{"compound": "tetragonal IrAl2", "space_group": "P4/mmm, No. 123", "system": "+1% (001) biaxial strain", "method": "DFT-PBE", "lattice strain perpendicular to the (001) planes [%]": -0.394}
{"compound": "CoNi3Si8", "space_group": "Pm-3m", "method": "SevenNet-0 (machine-learned potential)", "V/N [A^3/atom]": 13.2}
{"compound": "tetragonal calcium metatantalate (CaTa2O6)", "space_group": "P4_2/mnm, No. 136", "method": "DFT-PBE", "electron effective mass [m₀]": 2.05}
{"compound": "tetragonal Li2PdH4", "space_group": "I4/mmm, No. 139", "method": "DFT-PBEsol", "remark": "without LO-TO splitting", "maximum zone-center phonon frequency (no LO-TO splitting) [cm^-1]": 1902}
{"compound": "Zr2S3Se", "system": "ultrathin sheet, under an in-plane biaxial strain of -0.8%", "method": "hybrid DFT (HSE06)", "theoretical E_gap [eV]": 1.75}
{"compound": "orthorhombic Ba2ZrPbO6", "space_group": "Amm2, No. 38", "system": "same cell size and shape as Ba2ZrTiO6", "method": "DFT-PBEsol", "average nearest-neighbour interatomic distance [Å]": 2.210, "mean distance between the lead site and the 4 closest atoms [Å]": 2.065}
{"compound": "Pb8SSe7", "space_group": "Amm2", "method": "HSE06@PBE", "theoretical lowest direct band-gap energy E_dir [eV]": 0.687}
{"compound": "rhombohedral In4Ga3Sb7", "space_group": "R3m, No. 160", "system": "R3m ordering, 29% unlike pairs", "method": "PET-OMAD-S (machine-learned potential)", "VRH shear modulus G [GPa]": 22.39, "E_Hill [GPa]": 57.53, "c11 [GPa]": 77.85, "c12 [GPa]": 28.48, "c13 [GPa]": 25.89, "c33 [GPa]": 84.18}
{"compound": "inverse perovskite Ca3PbO", "system": "under uniaxial strain of +2% in the [110] direction, other dimensions fixed", "method": "PBEsol0", "theoretical lowest direct band-gap energy E_dir [eV]": 0.345}
{"compound": "monoclinic TaNbW2", "space_group": "Pm, No. 6", "method": "WC", "theoretical E_gap [eV]": 0.00}
{"compound": "tetragonal Ti2W2CoCu3", "space_group": "I4mm, No. 107", "method": "DFT-PBE", "formation energy [eV per atom]": 0.07}
{"compound": "L12 MnNi3", "space_group": "Pm-3m", "measured": "saturation moment per atom 1.02 μB (atomically ordered)", "method": "DFT-PBEsol", "net magnetic moment μ [μB per atom]": 1.13}
{"compound": "orthorhombic Ga5P4As", "space_group": "Imm2, No. 44", "system": "same cell size and shape as Al5P4As", "method": "PET-OMat-S+D3(BJ) (machine-learned potential)", "incompressibility [GPa]": 77}
{"compound": "rhombohedral AlGaO3", "space_group": "R3c, No. 161", "system": "+1% (11-20) biaxial strain", "method": "MACE-MPA-0 (machine-learned potential)", "V/N [A^3/atom]": 9.4}
{"compound": "monoclinic FeMoPBi", "space_group": "Pm, No. 6", "method": "vdW-DF-C09", "V/N [A^3/atom]": 16.6}
{"compound": "MgZnTe2", "space_group": "P3m1", "method": "DFT-PBEsol", "V/N [A^3/atom]": 30.6}